Computed values

| formula | symmetry | system | functional | density of states within about 0.2 eV of the Fermi energy [states/eV per atom] | spin polarisation in the vicinity of the Fermi level [%] | highest spin moment of any atom [μ_B] |
|---|---|---|---|---|---|---|
| hexagonal CuFeP | P-62m | under 2 GPa | vdW-DF | 0.499 | 7.31 | 1.970 |